DFT results

According to GGA-PBE, CaSb2O6 (Fm-3m) has a VRH shear modulus G of 104.0 GPa, a VRH Young's modulus of 256.1 GPa, a c12 of 56.24 GPa, a c44 of 79.82 GPa, a transverse elastic wave velocity in the polycrystal of 4.468 km s⁻¹ and a Debye temperature from elastic constants of 619.8 K.
At the Tersoff (force field) level, ordered Ge0.7Si0.3 (R3m) shows a VRH shear modulus G of 56.98 GPa and a VRH Young's modulus of 138.8 GPa.